CuNi3 in Pm-3m was studied in DFT-PBE (remark: doubtful: it includes the strain energy of another functional's geometry), where its ΔE$_{mix}$ vs. Fm-3m Cu and Fm-3m Ni equals 41.92 meV per atom.